First-principles data

Y₄SnBiN in Cmcm, #63 / r²SCAN+rVV10 / states at the Fermi level 0.41 per eV per atom